Simulation summary

Q: What does ωB97X-D3(BJ) give for the gas-phase reaction SiH3N(CH3)2 + HI → SiH3I + HN(CH3)2?
A: The 298 K reaction entropy at 1 bar is 8.5 J/(mol K) and the vibrational zero-point term in ΔrH is 13.6 kJ mol⁻¹.

Q: What does HSE06 on r2SCAN geometries give for an extra Ca atom in organosilicate low-k glass (SiCOH) with one methyl group bonded to each Si (charge state 0, averaged over the lowest-energy site in each cell) (remark: not checked against measurements; the glass is a bond-switching model)?
A: The insertion energy relative to an isolated Ca atom is -1.53 eV.

Task: estimate the PBE0-D3(BJ)//ωB97X-D3(BJ) result for the electron-attachment-induced fragmentation of vapor-phase PtF2 into PtF⁻ and neutral F (remark: not checked against measurements).
Answer: 0 K thermochemical limit for the reaction 2.29 eV

Task: estimate the PBE0-D3(BJ)//ωB97X-D3(BJ) result for the gas-phase dissociation InMe2(OSiMe3) → InMe(OSiMe3) + CH3 (remark: not checked against measurements).
Answer: bond dissociation energy at 0 K 2.54 eV

Task: estimate the rev-vdW-DF2 result for SiCl3F(a) → SiCl3(a) + F(a) on the Si-terminated (10-12) face of NbSi2 (remark: this method missed its lab check; the saddle is mainly another motion than the bond's breaking).
Answer: energy barrier for the surface reaction from the adsorbed initial state 0.62 eV and ETS relative to the gas-phase reactant 0.22 eV

Task: estimate the r2SCAN+rVV10 result for the reaction Hf* + 4 F* + 3 Si(CH3)3(OCH3)(g) → Hf vacancy + HfF(OCH3)3(g) + 3 SiF(CH3)3(g) at a top Hf atom (originally bonded to 5 F and 1 O) on amorphous HfO2 film surface carrying 6.7 fluorine atoms per nm² (1.19 nm² surface cell) (remark: this method missed its lab check on which materials etch; one patch of a glass that a learned potential made; the surface is metastable, as it has a lower form).
Answer: net reaction energy per atom removed 3.99 eV

Q: What does r²SCAN give for a free-standing 0.63 nm thick (110) film of RhAl (Pm-3m) (3 atomic layers, with 8 Cl atoms/nm² adsorbed in an ordered layer on the top face) (remark: not checked against measurements; the adsorbed atoms are so close that they probably repel and overlap)?
A: The surface binding energy per adsorbed Cl atom with respect to ½ Cl2 (negative if favourable, not ZPE-corrected) is -1.82 eV.

Task: estimate the rev-vdW-DF2 result for the reaction MoO2F* → MoO2* + F* on Mo(110) precovered with 16.9 Si per nm² (1.12 nm² cell) (remark: this method puts whole depositions too far uphill; the surface itself rearranges; the layer rearranges into a higher form than its reference, and a lower one may exist; an adsorbed state may be short-lived).
Answer: ΔrE for separately adsorbed species -0.55 eV

Task: estimate the LAK on r2SCAN geometries result for an O atom (bonded to 1 In and 3 Zn; 3.89 Å from the defect) at interstitial H (charge +1; as a hydroxyl; nearest metals Zn at 2.5 Å, In at 2.6 Å, Zn at 2.6 Å, Zn at 2.6 Å and Zn at 2.6 Å) in amorphous In-Zn oxide (In:Zn = 1:3) (remark: such values missed their lab check; a learned potential made the glass).
Answer: oxygen-17 quadrupolar coupling C_Q 2.99 MHz

Task: estimate the r2SCAN+rVV10 result for wurtzite AlN alloyed with Y at 8.33% of cation sites, where Y-containing and Y-free basal cation planes alternate (Al44Y4N48 supercell, zero stress, monodomain) (remark: not checked against measurements).
Answer: piezoelectric modulus e33 1.59 C m⁻², piezoelectric modulus e31 -0.63 C m⁻², piezoelectric modulus e15 -0.37 C m⁻² and effective piezoelectric stress coefficient e31,f of a clamped film -1.15 C m⁻²

Task: estimate the r2SCAN on r2SCAN+rVV10 geometries result for an O atom (bonded to H and C) of intact adsorbed HCOOH on adsorbate-free Ge(100) with buckled Ge-Ge dimers in a p(2×2) arrangement (adsorbed at a surface density of 0.78 × 10¹⁴ per cm²).
Answer: ground-state q_Bader(O) -1.19 e

Q: What does HSE06 on r2SCAN geometries give for an O atom (bonded to 2 Ga and 1 Zn at 1.86 to 1.98 Å) in amorphous gallium zinc oxide with an atomic Ga:Zn ratio of 2:1 (no defects, quench #1) (remark: such values missed their lab check; a learned potential made the glass)?
A: The oxygen-17 quadrupolar coupling C_Q is 3.82 MHz.

Task: estimate the r2SCAN+rVV10//rev-vdW-DF2 result for H transfer to the surface, AlH3(N(CH3)3)* → AlH2(N(CH3)3)* + H*, on Co(0001) (remark: the same calculation in rev-vdW-DF2 missed its lab check; it probably has a faster way to split).
Answer: energy barrier for the surface reaction from the adsorbed initial state 0.07 eV and ETS relative to the gas-phase reactant -2.98 eV

Task: estimate the r2SCAN+rVV10 result for HfCl4 on β-Si3N4(0001) with 6.0 F and 6.0 NH per nm² (coverage 0.67 × 10¹⁴ cm⁻², molecular state).
Answer: net atoms-in-molecules (Bader) charge on the adsorbate 0.02 e and vacuum level shift ΔE_vac due to adsorption 0.45 eV

Q: What does HSE06 on r2SCAN geometries give for an In atom (neighbours O at 2.12, 2.14, 2.14, 2.14, 2.33 and 2.41 Å; nearest metal In at 3.20 Å; 3.32 Å from the defect) at interstitial H (charge 0; as H on metal; nearest metals Zn at 1.9 Å, In at 2.1 Å, In at 2.4 Å, Zn at 2.8 Å and In at 3.3 Å) in amorphous mixed oxide of indium, gallium and zinc in the atomic proportions 3:1:2 (remark: a learned potential made the glass; the structure isn't a minimum in HSE06; this form is never the stable one in HSE06)?
A: The integrated s spin density within the atom's PAW sphere is -0.002 electrons, the p spin population ρp inside the atom's PAW sphere is -0.001 electrons and the l = 2 spin population in the atom's PAW augmentation sphere is 0.000 electrons.

Task: estimate the r²SCAN result for the N-for-O substitution in amorphous In-Ga oxide with 1 In to every 5 Ga (at an O site with original Ga–O bond lengths of 1.83, 1.95 and 1.95 Å) (remark: a learned potential made the glass; not checked against measurements, and a related check on crystals missed; a single hole may be bound too weakly; one site in one model).
Answer: effective U of the defect 0.70 eV

Q: What does r2SCAN+rVV10 give for adsorbed C2H2 on alpha-quartz SiO2(0001), 9.7 geminal SiOH/nm² (coverage 0.70 × 10¹⁴ cm⁻², molecular state) (remark: some Bader basins are ill defined)?
A: The net atoms-in-molecules (Bader) charge on the adsorbate is 0.01 e.

Q: What does harmonic transition-state theory on rev-vdW-DF2 give for the reaction Ru(acac)2(CO)2* → Ru(acac)(CO)2* + acac* on Ru(0001) precovered with 7.5 H per nm² (1.59 nm² cell, acac: acetylacetonate) (remark: this method missed its lab check on clean surfaces' barriers; any barrier to entering the layer is left out; the saddle is mainly another motion than the bond's breaking; may be too fast, as any rise to the separated fragments isn't counted)?
A: The log10 of the reactive sticking coefficient at 300 °C, neglecting site blocking by the layer is 0.0.

Q: What does r2SCAN with HSE06 band edges give for N_O in t-ZrO2 (under the most favourable growth conditions for the dopant, Δμ_N = -1.03 eV and Δμ_O = -4.07 eV relative to the elemental phases) (remark: an unsure finite-size correction; not checked against measurements)?
A: The formation energy (charge +5, Fermi level at VBM) is -7.55 eV.

Task: estimate the transition-state theory on ωB97M-V//r2SCAN+rVV10 result for butyl(dimethylamino)dimethylsilane adsorbed on amorphous Al2O3 surface with an OH density of 7.2 nm⁻² (2.22 nm² supercell, gas pressure 10 Pa) (remark: not checked against measurements; one patch of a glass that a learned potential made; the slab has a lower form).
Answer: log10(equilibrium coverage) of the molecularly adsorbed species at 250 °C, as a fraction of sites and with reactions neglected -3.1

Task: estimate the binary-encounter-Bethe (BEB) theory on Hartree-Fock orbitals with an ωB97M-V threshold result for gaseous BCl (name: boron monochloride) (remark: not checked against measurements).
Answer: Maxwellian EII rate coefficient at kT_e = 2 eV 1.4e-16 m³/s, Maxwellian EII rate coefficient at kT_e = 3 eV 1.1e-15 m³/s, Maxwellian EII rate coefficient at kT_e = 5 eV 7.2e-15 m³/s and Maxwellian EII rate coefficient at kT_e = 10 eV 3.7e-14 m³/s

Q: What does r²SCAN give for a Zn atom (bonded to 4 O; 3.30 Å from the defect) at an O vacancy holding two H (charge 0; as two H on metals; the missing O was bonded to 3 In and 1 Ga; nearest metals Ga at 1.9 Å, In at 2.3 Å, In at 2.4 Å, In at 2.8 Å and In at 3.6 Å) in InGaZnO4 (amorphous, low density, 5.53 g/cm³) (remark: not checked against measurements; a learned potential made the glass; includes a lasting rearrangement of the glass; with the core hole its sign may differ)?
A: The Zn 1s binding energy shift without final-state effects, relative to the Zn average in the defect-free film is -0.05 eV and the Zn 1s BE shift (initial state only, same atom, defective minus pristine) is 0.00 eV.

Q: What does r2SCAN+rVV10 give for perovskite-phase SrHfO3 ((001) thin film at a biaxial misfit strain of +1%, Pnma symmetry, a ≤ b in pseudocubic notation) (remark: not checked against measurements)?
A: The lattice parameter a is 4.116 Å, the unit-cell edge length b is 4.116 Å, the unit cell parameter c is 4.047 Å, the volume per f.u. is 68.57 Å³ and the average cation–anion–cation bond angle between linked octahedra is 158.0 deg.

Q: What does scalar-relativistic LDA give for the isolated neutral C–Ga diatomic system (lowest potential curve found, separated-atom asymptote set to zero) (remark: not checked against measurements)?
A: The interaction energy ΔE_int at 0.125 Å is 8942.5 eV, the interaction energy ΔE_int at 0.15 Å is 6454.8 eV, the interaction energy ΔE_int at 0.2 Å is 3655.9 eV, the interaction energy ΔE_int at 0.25 Å is 2266.1 eV, the interaction energy ΔE_int at 0.3 Å is 1512.7 eV and the interaction energy ΔE_int at 0.35 Å is 1062.7 eV.

Task: estimate the HSE result for Sr_Ti in anatase TiO2 (No. 141) (using elemental reference phases for the atomic chemical potentials) (remark: a hybrid suits this metal reservoir poorly; not checked against measurements).
Answer: defect formation energy at mid-gap 6.55 eV, stable charge state q at midgap EF -2 e, formation energy (charge 0, Fermi level at VBM) 6.99 eV and formation energy (charge -2, Fermi level at VBM) 10.23 eV

Q: What does r2SCAN+rVV10 give for hydroxylated rutile SnO2(110), with 4.7 terminal OH and 4.7 bridging OH per nm² (1.29 nm² supercell) (remark: sensitive to the slab's thickness)?
A: The vacuum-aligned highest occupied level of the slab is -7.49 eV and the vacuum-referenced conduction band minimum (CBM) of the slab is -5.20 eV.

Q: What does ωB97M-V//ωB97X-D3(BJ) give for the gas-phase reaction WOCl4 + N2H4 → WO(NH2NH)Cl3 + HCl?
A: The Eckart tunneling coefficient of the highest-lying transition state at 100 °C is 1, the Eckart tunneling coefficient of the highest-lying transition state at 200 °C is 1, the Eckart tunneling coefficient of the highest-lying transition state at 300 °C is 1 and the Eckart tunneling coefficient of the highest-lying transition state at 400 °C is 1.

Q: What does r2SCAN+rVV10 give for a supported Ru_3 cluster on bare NiAl(110) (lowest-energy 3D or upright configuration)?
A: The d_min(Ru-Ru) in the cluster is 2.35 Å, the shortest distance to a surface Ni atom is 2.38 Å, the net atomic charge summed over the cluster, Bader method is -1.34 e, the μ_spin(cluster), Hirshfeld is 5.4 Bohr magnetons and the cluster–support adhesion energy, E_adh (gas-phase cluster fixed in the adsorbed geometry as reference, positive for binding) is 6.51 eV.

Task: estimate the PBEsol (partly with r2SCAN force constants) + T-matrix and Boltzmann transport result for Ag on In's site in bixbyite In2O3 (Ia-3) (C2-symmetric In site, neutral) (remark: the same calculation in r2SCAN missed its lab check; the change in the bonds probably reaches beyond the atoms calculated).
Answer: lattice heat conductivity for 1 × 10¹⁷ defects per cubic centimetre at 300 K 12.8 W/m·K, phonon thermal conductivity at 300 K and a defect density of 1 × 10¹⁸ cm⁻³ 12.8 W/m·K, 300 K lattice thermal conductivity at a defect density of 1E19 cm-3 12.7 W/m·K, lattice thermal conductivity at 300 K for a defect concentration of 1 × 10²⁰ cm⁻³ 12.1 W/m·K and κL at 300 K with 1 × 10²¹ defects/cm³ 9.28 W/m·K

Q: What does ωB97M-V//ωB97X-D3(BJ) give for ZrF4⁻(g) → ZrF3(g) + F⁻(g) (remark: not checked against measurements)?
A: The 0 K dissociation energy is 3.93 eV.

Q: What does B2GP-PLYP-D3(BJ)//ωB97X-D3(BJ) give for the gas-phase dissociation Cu(hfac) → Cu + hfac (hfac: hexafluoroacetylacetonato) (remark: not checked against measurements)?
A: The bond dissociation energy at 0 K is 3.94 eV.

Task: estimate the optB88-vdW//rev-vdW-DF2 result for the surface reaction CH2CO_ads → CHCO_ads + H_ads on single-crystal Ni(111) (remark: not checked against measurements).
Answer: ΔrE for separately adsorbed species -0.33 eV